Calculated properties

the aqueous conversion of [Fe(C3H4N2)2(H2O)4]²⁺ (octahedral, quintet, ligand bound by 2 ring N, protonated at ring N ×2) to [Fe(C3H4N2)2(H2O)3]²⁺ (trigonal bipyramidal, quintet, ligand bound by 2 ring N, protonated at ring N ×2), balanced by liquid water; ligand, in any protonation state: imidazole by PBE0-D3(BJ)/SMD//B3LYP-D4 with no outer waters (remark: not checked against measurements) -> standard-state Gibbs free energy change (25 °C) 4.8 kJ/mol
aqueous conversion of [La(NH2OH)(OH)(H2O)6]²⁺ (square antiprismatic, singlet, ligand bound by 1 amine N, protonated at O on N) to [La(NH2O)(H2O)7]²⁺ (capped square antiprismatic, singlet, ligand bound by 1 O on N and 1 amine N), balanced by liquid water; ligand, in any protonation state: hydroxylamine by r²SCAN-D4/SMD//B3LYP-D4 with no outer waters (remark: not checked against measurements) -> standard-state Gibbs free energy change (25 °C) -6.0 kJ/mol
aqueous conversion of [Fe(NO3)(OH)(H2O)4] (octahedral, quintet, ligand bound by 1 O) to [Fe(NO3)(OH)(H2O)3] (octahedral, quintet, ligand bound by 2 O), balanced by liquid water; ligand, in any protonation state: nitrate by ωB97M-V/SMD//B3LYP-D4 with no outer waters (remark: not checked against measurements) -> standard-state Gibbs free energy change (25 °C) -9.9 kJ/mol
aqueous conversion of [Pt(CH3N5)(OH)4(H2O)] (octahedral, singlet, ligand bound by 1 ring N, protonated at ring N) to [Pt(CH2N5)(OH)3(H2O)2] (octahedral, singlet, ligand bound by 1 ring N), balanced by liquid water; ligand, in any protonation state: 5-aminotetrazolate by LC-ωPBE-D3(BJ)/SMD//B3LYP-D4 with no outer waters (remark: not checked against measurements) -> standard-state Gibbs free energy change (25 °C) 10.9 kJ/mol
aqueous conversion of [Ga(C5H10NO2S)(H2O)4]²⁺ (octahedral, singlet, ligand bound by 1 amine N and 1 carboxyl O) to [Ga(C5H10NO2S)(H2O)3]²⁺ (octahedral, singlet, ligand bound by 1 amine N, 1 carboxyl O and 1 thioether S), balanced by liquid water; ligand, in any protonation state: L-methioninate by ωB97M-V/SMD//B3LYP-D4 with no outer waters (remark: not checked against measurements) -> standard-state Gibbs free energy change (25 °C) 2.8 kJ/mol
aqueous conversion of [La(SO4)(OH)(H2O)6] (distorted dodecahedral, singlet, ligand bound by 1 sulfuryl O) to [La(SO4)(OH)(H2O)4] (octahedral, singlet, ligand bound by 1 sulfuryl O), balanced by liquid water; ligand, in any protonation state: sulfate by LC-ωPBE-D3(BJ)/SMD//B3LYP-D4 with no outer waters (remark: not checked against measurements) -> standard-state Gibbs free energy change (25 °C) -9.1 kJ/mol
[GaBr2(H2O)4]⁺(aq) → [GaBr2(H2O)3]⁺(aq) step (octahedral → TBP, both in the singlet state), H₂O(l) used to balance the equation by ωB97M-V/SMD//B3LYP-D4 with no outer waters (remark: not checked against measurements) -> standard-state Gibbs free energy change (25 °C) 5.8 kJ/mol
aqueous conversion of [Ta(C4H3O6)(OH)4]²⁻ (distorted octahedral, singlet, ligand bound by 1 alcohol O and 1 carboxyl O, protonated at alcohol O) to [TaO(C4H3O6)(OH)2]²⁻ (octahedral, singlet, ligand bound by 1 alcohol O and 2 carboxyl O, protonated at alcohol O), balanced by liquid water; ligand, in any protonation state: L-tartrate by r²SCAN-D4/SMD//B3LYP-D4 with no outer waters (remark: not checked against measurements) -> standard-state Gibbs free energy change (25 °C) -3.6 kJ/mol
the aqueous conversion of [Sn(C2H3O2)(OH)(H2O)] (distorted trigonal pyramidal, singlet, ligand bound by 1 carboxyl O) to [Sn(C2H3O2)(OH)] (trigonal pyramidal, singlet, ligand bound by 2 carboxyl O), balanced by liquid water; ligand, in any protonation state: acetate by LC-ωPBE-D3(BJ)/SMD//B3LYP-D4 with no outer waters (remark: not checked against measurements) -> standard-state Gibbs free energy change (25 °C) 2.1 kJ/mol
the aqueous conversion of [Ge(H3SiO4)2(OH)4]²⁻ (octahedral, singlet, ligand bound by 2 O, protonated at O ×6) to [Ge(H2SiO4)2(OH)2]²⁻ (trigonal bipyramidal, singlet, ligand bound by 3 O, protonated at O ×4), balanced by liquid water; ligand, in any protonation state: silicate by PBE0-D3(BJ)/SMD//B3LYP-D4 with no outer waters (remark: not checked against measurements) -> standard-state Gibbs free energy change (25 °C) 4.3 kJ/mol
the aqueous conversion of [Co(C2H7NO)2(H2O)2]³⁺ (octahedral, singlet, ligand bound by 2 alcohol OH and 2 amine N, protonated at coordinated alcohol O ×2) to [Co(C2H7NO)2(H2O)4]³⁺ (octahedral, singlet, ligand bound by 2 amine N, protonated at alcohol O ×2), balanced by liquid water; ligand, in any protonation state: ethanolamine by ωB97M-V/SMD//B3LYP-D4 with 12 explicit outer waters and a learned potential's vibrations (remark: not checked against measurements; unsure by about 10 kJ/mol) -> standard-state Gibbs free energy change (25 °C) 54.0 kJ/mol
the aqueous conversion of [AsO(C2O4)(OH)]²⁻ (distorted seesaw, singlet, ligand bound by 2 carboxyl O) to [AsO(C2O4)(OH)]²⁻ (trigonal pyramidal, singlet, ligand bound by 1 carboxyl O), ligand, in any protonation state: oxalate by LC-ωPBE-D3(BJ)/SMD//B3LYP-D4 with no outer waters (remark: not checked against measurements) -> standard-state Gibbs free energy change (25 °C) 3.7 kJ/mol
aqueous conversion of [Ti(C2H8O7P2)(OH)2(H2O)2]²⁺ (octahedral, singlet, ligand bound by 2 phosphoryl O, protonated at alcohol O and phosphoryl O ×4) to [Ti(C2H7O7P2)(OH)(H2O)3]²⁺ (octahedral, singlet, ligand bound by 2 phosphoryl O, protonated at alcohol O and phosphoryl O ×3), balanced by liquid water; ligand, in any protonation state: 1-hydroxyethane-1,1-diphosphonate by ωB97M-V/SMD//B3LYP-D4 with 12 explicit outer waters and a learned potential's vibrations (remark: not checked against measurements; unsure by about 10 kJ/mol; a species often fell apart among outer waters) -> standard-state Gibbs free energy change (25 °C) 16.0 kJ/mol
aqueous conversion of [Mo(C2O4)(OH)2(H2O)2] (distorted octahedral, triplet, ligand bound by 2 carboxyl O) to [MoO(C2O4)(H2O)3] (octahedral, singlet, ligand bound by 2 carboxyl O), balanced by liquid water; ligand, in any protonation state: oxalate by r²SCAN-D4/SMD//B3LYP-D4 with no outer waters (remark: not checked against measurements) -> standard-state Gibbs free energy change (25 °C) 31.9 kJ/mol
aqueous conversion of [Fe(C6H12NO4)(H2O)2]²⁺ (distorted octahedral, sextet, ligand bound by 2 alcohol OH, 1 amine N and 1 carboxyl O, protonated at coordinated alcohol O ×2) to [Fe(C6H13NO4)(OH)(H2O)4]²⁺ (octahedral, sextet, ligand bound by 1 carboxyl O, protonated at alcohol O ×2 and amine N), balanced by liquid water; ligand, in any protonation state: bicinate by PBE0-D3(BJ)/SMD//B3LYP-D4 with no outer waters (remark: not checked against measurements) -> standard-state Gibbs free energy change (25 °C) 8.2 kJ/mol
aqueous conversion of [Ce(C2O4)2(H2O)5] (capped square antiprismatic, singlet, ligand bound by 4 carboxyl O) to [Ce(C2O4)2(H2O)3] (capped trigonal prismatic, singlet, ligand bound by 4 carboxyl O), balanced by liquid water; ligand, in any protonation state: oxalate by PBE0-D3(BJ)/SMD//B3LYP-D4 with no outer waters (remark: not checked against measurements) -> standard-state Gibbs free energy change (25 °C) -11.5 kJ/mol
aqueous conversion of [Zn(C6H5N3)2(H2O)4]²⁺ (octahedral, singlet, ligand bound by 2 ring N, protonated at ring N ×2) to [Zn(C6H5N3)2(H2O)3]²⁺ (trigonal bipyramidal, singlet, ligand bound by 2 ring N, protonated at ring N ×2), balanced by liquid water; ligand, in any protonation state: benzotriazole by LC-ωPBE-D3(BJ)/SMD//B3LYP-D4 with no outer waters (remark: not checked against measurements) -> standard-state Gibbs free energy change (25 °C) 2.1 kJ/mol
aqueous conversion of [Ce(CHO2)(H2O)7]²⁺ (dodecahedral, doublet, ligand bound by 1 carboxyl O) to [Ce(CHO2)(H2O)7]²⁺ (capped square antiprismatic, doublet, ligand bound by 2 carboxyl O), ligand, in any protonation state: formate by LC-ωPBE-D3(BJ)/SMD//B3LYP-D4 with no outer waters (remark: not checked against measurements) -> standard-state Gibbs free energy change (25 °C) 4.3 kJ/mol
aqueous conversion of [Zr(HPO4)(OH)(H2O)4]⁺ (pentagonal bipyramidal, singlet, ligand bound by 2 phosphoryl O, protonated at phosphoryl O) to [Zr(H2PO4)(OH)2(H2O)3]⁺ (octahedral, singlet, ligand bound by 1 phosphoryl O, protonated at phosphoryl O ×2), balanced by liquid water; ligand, in any protonation state: phosphate by PBE0-D3(BJ)/SMD//B3LYP-D4 with no outer waters (remark: not checked against measurements) -> standard-state Gibbs free energy change (25 °C) 7.3 kJ/mol
aqueous conversion of [Si(C3H2O4)2(OH)2]²⁻ (octahedral, singlet, ligand bound by 4 carboxyl O) to [Si(C3H2O4)2(OH)2]²⁻ (trigonal bipyramidal, singlet, ligand bound by 3 carboxyl O), ligand, in any protonation state: malonate by LC-ωPBE-D3(BJ)/SMD//B3LYP-D4 with no outer waters (remark: not checked against measurements) -> standard-state Gibbs free energy change (25 °C) 12.4 kJ/mol
the aqueous conversion of [Ag(C2HO4)(H2O)2] (distorted T-shaped, singlet, ligand bound by 1 carboxyl O, protonated at carboxyl O) to [Ag(C2HO4)(H2O)] (T-shaped, singlet, ligand bound by 2 carboxyl O, protonated at carboxyl O), balanced by liquid water; ligand, in any protonation state: oxalate by LC-ωPBE-D3(BJ)/SMD//B3LYP-D4 with no outer waters (remark: not checked against measurements) -> standard-state Gibbs free energy change (25 °C) -7.8 kJ/mol
the aqueous conversion of [ZnI2(H2O)2] (tetrahedral, singlet) to [ZnI2(H2O)4] (octahedral, singlet), balanced by liquid water by r²SCAN-D4/SMD//B3LYP-D4 with no outer waters (remark: not checked against measurements) -> standard-state Gibbs free energy change (25 °C) 30.5 kJ/mol
aqueous conversion of [Cr(C2H8N2)2(H2O)2]³⁺ (octahedral, quartet, ligand bound by 4 amine N) to [Cr(C2H9N2)2(OH)2(H2O)2]³⁺ (octahedral, quartet, ligand bound by 2 amine N, protonated at amine N ×2), balanced by liquid water; ligand, in any protonation state: ethylenediamine by LC-ωPBE-D3(BJ)/SMD//B3LYP-D4 with no outer waters (remark: not checked against measurements) -> standard-state Gibbs free energy change (25 °C) 40.4 kJ/mol
aqueous conversion of [V(C2H4O2)(OH)(H2O)4]²⁺ (octahedral, triplet, ligand bound by 1 carboxyl O, protonated at carboxyl O) to [V(C2H3O2)(H2O)5]²⁺ (capped trigonal prismatic, triplet, ligand bound by 2 carboxyl O), balanced by liquid water; ligand, in any protonation state: acetate by r²SCAN-D4/SMD//B3LYP-D4 with no outer waters (remark: not checked against measurements) -> standard-state Gibbs free energy change (25 °C) 5.2 kJ/mol